Computed values

(11-20)-oriented AlCNW surface in P3m1, 6.2 Å thick
functional: DFT (PBE)
work function: 4.25 eV

GeN4SiSn in Pm, Sn-site In (site 1 of 2), 1 out of 4
functional: MACE-MPA-0 (machine-learned potential)
substitution energy: 0.95 eV

(10-10)-oriented NTa2 surface in P-31m, 18.2 Å thick
functional: DFT (PBEsol)
surface energy: 3.17 J/m2

Li4Cd2SiGeO8 in Pm, neutral O vacancy (site 4 of 6), 32-atom cell, from the pure elements
functional: DFT (PBEsol)
defect formation energy: 3.62 eV

TiNbO4 in Imm2, (100) surface, 3.9 Å film
functional: DFT (r2SCAN)
remark: doubtful: the average over energy may be far from the value at the Fermi level itself, and can even change the other way
density of states within about 0.2 eV of the Fermi level: 0.922 states/eV per atom

(010)-oriented Ag2O4SnZn surface in C2/m, 4.8 Å thick
functional: DFT (PBE)
mean distance to the nearest neighbour: 2.009 Å
distance between the film's outermost nuclei: 3.393 Å
shortest distance between two atoms: 1.940 Å

(010)-oriented BrCl3Li4 surface in C2/m, 5.5 Å thick
functional: DFT (PBE)
remark: doubtful: it includes the strain energy of another functional's geometry
surface energy: 0.37 J/m2

Al2SnO5 in Cmcm
functional: MACE-MPA-0 (machine-learned potential)
bulk modulus: 174 GPa

Cd8S5Se3 in P3m1, S-site Br (site 3 of 5), 1 out of 15
functional: r2SCAN+D4
calculated widest gap near the Fermi level: 1.031 eV
calculated gap between filled and empty levels: 0.000 eV

KLaPdO3 in C2/m, (100) surface, 6.5 Å film
functional: PBE0@PBE
calculated smallest direct gap: 3.037 eV

rock salt ClCs, Cl-site S, 1 out of 16
functional: SevenNet-0+D3(BJ) (machine-learned potential)
substitution energy: 3.03 eV

AlN2Sc in C2/m, neutral Al vacancy defect (site 2 of 2), 24-atom supercell, elemental reference states
functional: PET-OMAD-S (machine-learned potential)
defect formation energy: 8.02 eV

C in Fmmm
functional: optB88-vdW
calculated band gap: 0.00 eV
measured: C (diamond, Fd-3m): band gap 5.3 eV (300 K)

(100)-oriented Hg2K surface in Imma, 7.6 Å thick
functional: SevenNet-0 (machine-learned potential)
surface energy: 0.13 J/m2

(100)-oriented Ge2NiPt surface in Pmn21, 7.2 Å thick
functional: rev-vdW-DF2
work function: 4.90 eV

GeSe8Sn3 in P2/m, 2D form, 1L nanosheet
functional: revPBE+D3(BJ)
calculated band gap: 0.62 eV